a-InGaZnO₄ model prepared by cooling at 3 K/ps, O atom (bonded to 2 In and 1 Ga; 2.44 Å from the defect) at an O vacancy (charge +2; the missing O was bonded to 1 In, 1 Ga and 2 Zn; nearest metals Ga at 1.9 Å, In at 2.1 Å, Zn at 2.5 Å, Zn at 2.5 Å and In at 3.7 Å); LAK on r2SCAN geometries (remark: such values missed their lab check; a learned potential made the glass); ¹⁷O quadrupolar coupling constant C_Q 4.89 MHz